{"compound": "Ru2Al3", "space_group": "I4/mmm", "system": "Ti on Ru's site", "method": "PBEsol + defect scattering theory", "remark": "not checked against measurements", "Tr(Δρ_0)/(3c) (c → 0) [μΩ cm per at.%]": 28.7}
{"compound": "AlB2-type MgB2", "space_group": "P6/mmm", "method": "HSE06 hybrid DFT", "remark": "not checked against measurements", "spin-summed Fermi surface area [Å⁻²]": 31.4, "average Fermi velocity [×10⁵ m/s]": 10.3, "electronic density of states at the Fermi energy, N(E_F) [states/(eV atom)]": 0.197}
{"compound": "Sr on the Hf sublattice at the 180° domain boundary on (010) in polar orthorhombic HfO2 (Pca2_1, No. 29)", "system": "tetragonal mode in antiphase across the wall, in-register polar layers (Pbca-like), -2 charge state, defect position (0, 0, 0) in nonpolar parent cell units, one defect every 106 Å² of wall, wall motion via oxygen crossing the cation layer", "method": "r2SCAN on r2SCAN+rVV10 geometries", "remark": "not checked against measurements; uncorrected for its images' field, which can attract the wall", "E_b (wall step through the defect, easier direction) [eV]": 1.636, "E_b (wall step through the defect, harder direction) [eV]": 1.730, "E_a for domain-wall motion past the defect (overall, easy direction) [eV]": 1.730, "maximum cumulative energy rise as the domain wall passes the defect, harder direction [eV]": 1.841}
{"compound": "amorphous In-Ga-Zn oxide (In:Ga:Zn = 2:2:1)", "system": "O atom (bonded to 1 In and 2 Ga; 3.63 Å from the defect) at interstitial H (charge -1; as H on metal; nearest metals Ga at 1.8 Å, Zn at 1.9 Å, In at 2.0 Å, Ga at 3.3 Å and Zn at 3.7 Å)", "method": "LAK on r2SCAN geometries", "remark": "such values missed their lab check; a learned potential made the glass; usually not the lowest form at this charge", "C_Q(¹⁷O) [MHz]": 3.61}